We ran r2SCAN+rVV10 on Cl atom adsorbed on the amorphous InGaZnO4 surface at 6.9 OH/nm² (coverage of 0.86 × 10¹⁴ cm⁻²) (remark: one small patch, and a learned potential made the glass; the surface is metastable, as it has a lower form) and found that its d_min(Cl_ads-Ga_surf) is 2.26 Å and its shortest H-bond distance r(H···Cl), surface O-H donor is 2.53 Å.
When ZrCl4 on fluorinated β-phase Ga2O3(010) with terminal and bridging F densities of 2.9 and 8.7 nm⁻² (undissociated, 0.73 molecules/nm²) is calculated with r2SCAN+rVV10 (remark: the surface is metastable, as it has a lower form; a bond of the surface opens), the d_min(Cl_ads-Ga_surf) is 2.22 Å, the d_min(Zr_ads-F_surf) is 2.18 Å, the d_min(Zr_ads-O_surf) is 2.31 Å and the largest Zr-Cl bond length change upon adsorption is 0.371 Å.